Within DD-PBE0, chlorine incorporated in place of oxygen in an amorphous Ga-Zn-O network (Ga-to-Zn ratio of 1 to 1) (at the oxygen site bound to gallium at 1.84 and 1.86 Å and to zinc at 1.94 Å before defect formation) (remark: a learned potential made the glass; not checked against measurements; one site in one model; includes a lasting rearrangement of the glass) is found to have a (+/−) defect level below the bottom of the conduction band of 0.29 eV. Within r2SCAN+rVV10 + SOC, freestanding monolayer h-BN with In substituted at the N site (remark: the conduction band edge is a weakly bound state; such values missed their lab check) is found to have a (+/0) defect level below the bottom of the conduction band of 3.96 eV and a (0/−) defect level below the bottom of the conduction band of 0.98 eV. substitutional N at the O site in a-InGaZnO with In:Ga:Zn = 4:1:1 (first shell of the O site before the defect is introduced: Ga at 2.07 Å, In at 2.18, 2.19 and 2.20 Å) was studied in DD-PBE0 (remark: a learned potential made the glass; not checked against measurements, and a related check on crystals missed; a single hole may be bound too weakly; one site in one model), where its (+/0) defect level below the bottom of the conduction band equals 0.89 eV, its (0/−) defect level below the bottom of the conduction band equals 0.69 eV, its (+/0) defect level above the top of the valence band equals 2.08 eV and its (0/−) defect level above the top of the valence band equals 2.27 eV. Within DD-PBE0, interstitial O in amorphous In-Ga-Zn oxide (In:Ga:Zn = 2:1:3) (at a site where it rests at charge 0 as a peroxide ion, with O bonded to Zn at 2.14 Å, In at 2.27 Å, In at 2.34 Å, and O bonded to Zn at 2.06 Å, Zn at 2.07 Å, Ga at 2.23 Å) (remark: a learned potential made the glass; not checked against measurements, and a related check on crystals missed; a single hole may be bound too weakly; one site in one model; includes a lasting rearrangement of the glass) is found to have a (−/2−) defect level below the bottom of the conduction band of 1.02 eV and a (−/2−) defect level above the top of the valence band of 1.99 eV. Within DFT (r2SCAN), O interstitial in amorphous In-Ga-Zn-O (In:Ga:Zn = 3:2:1) (at a site where it rests at charge 0 as a peroxide ion, with O bonded to In at 2.11 Å, In at 2.34 Å, In at 2.56 Å, and O bonded to In at 2.17 Å, In at 2.26 Å, In at 2.31 Å) (remark: a learned potential made the glass; not checked against measurements, and a related check on crystals missed; the RPA puts such levels lower in energy; one site in one model; includes a lasting rearrangement of the glass) is found to have a (0/2−) defect level below the bottom of the conduction band of 0.84 eV. Cl_O in a-InGaZnO₄ (cooling rate 270 K/ps) (nearest neighbors of the original O atom: Ga (1.83 Å), Zn (2.02 Å), In (2.14 Å), In (2.21 Å)) was studied in hybrid DFT (HSE06) (remark: a learned potential made the glass; not checked against measurements; one site in one model; includes a lasting rearrangement of the glass), where its (+/−) defect level below the bottom of the conduction band equals -0.37 eV. Within HISS, a self-trapped hole center in the peroxide configuration (q = +2) in amorphous In-Ga-Zn oxide (3:1:1 cation ratio) (mean of sites at the valence band edge) (remark: a learned potential made the glass; not checked against measurements, and a related check on crystals missed) is found to have a (2+/0) defect level below the bottom of the conduction band of 1.83 eV and a (2+/0) defect level above the top of the valence band of 1.29 eV. Within HSE06 (relaxed in HSE06), substitutional N at the O site in a-InGaZnO with In:Ga:Zn = 2:3:1 (oxygen position formerly bound to one gallium (1.83 Å) and two indium atoms (2.01, 2.33 Å)) (remark: a learned potential made the glass; not checked against measurements, and a related check on crystals missed; the RPA puts such levels lower in energy; one site in one model) is found to have a (+/−) defect level below the bottom of the conduction band of 1.18 eV.